With mBEEF, we obtain for LaCoBi2 in P4/nmm, no. 129 a total magnetic moment per atom of 0.40 μ_B/atom.
Calculations on Rh5Cu4 in I4/mmm with MACE-MPA-0 (machine-learned potential) yield a formation energy of 0.08 eV atom⁻¹.